## BiMg2ScO6 in R3
r2SCAN results
remark: signs depend on the cell's orientation
electrons' part of the Pockels coefficient (r33): -2.30 pm/V
electrons' part of the Pockels coefficient (r13): 0.66 pm/V
electrons' part of the Pockels coefficient (r22): 1.66 pm/V
electrons' part of the Pockels coefficient (r51): 0.67 pm/V
electrons' part of the Pockels coefficient (r41): 0.00 pm/V
electrons' part of the Pockels coefficient (r11): -0.57 pm/V

## CdZn2S3 in Cc
r2SCAN results
remark: signs depend on the cell's orientation
electrons' part of the Pockels coefficient (r33): -1.77 pm/V
electrons' part of the Pockels coefficient (r21): -1.29 pm/V
electrons' part of the Pockels coefficient (r11): 1.31 pm/V
electrons' part of the Pockels coefficient (r62): -1.30 pm/V
electrons' part of the Pockels coefficient (r23): 0.92 pm/V
electrons' part of the Pockels coefficient (r13): 0.91 pm/V